| formula | space group | method | theoretical absorption onset relative to the band gap [eV] | photon energy at which the direct absorption coefficient reaches 10 μm⁻¹ [eV] | α_dir(589 nm) [per μm] | ideal solar conversion efficiency of a 0.5 micron thick PV cell without phonon-assisted absorption [%] |
|---|---|---|---|---|---|---|
| tetragonal Rb₂PoI₆ | No. 87 | r²SCAN+rVV10 shifted to the HSE06 gap | 0.18 | 2.79 | 0.00 | 9.4 |
| monoclinic Tl₃YBi₂S₆ | No. 12 | r²SCAN+rVV10 shifted to the HSE06 gap | 0.60 | 2.55 | 0.87 | 13.7 |
| triclinic FePaV₂O₆ | No. 1 | r²SCAN+U shifted to the HSE06 gap | 0.06 | 1.86 | 20 | 24.6 |
| rhombohedral Ba₂SbAt | No. 166 | r²SCAN+rVV10 shifted to the HSE06 gap | 0.07 | 2.15 | 9.0 | 27.6 |
| orthorhombic Gd₂MnN₃ | No. 71 | r²SCAN shifted to the HSE06 gap | 0.16 | 1.35 | 25 | 27.6 |
| rhombohedral UH₂Cl₂ | No. 166 | r²SCAN+rVV10 shifted to the HSE06 gap | 0.11 | 2.73 | 0.00 | 8.1 |
| rhombohedral NaCrSe₂ | No. 166 | r²SCAN shifted to the HSE06 gap | 0.65 | 2.30 | 2.4 | 13.1 |
| Ba3NiOs2O9 | P-3m1 | r²SCAN+U shifted to the HSE06 gap | 0.12 | 2.57 | 0.00 | 12.0 |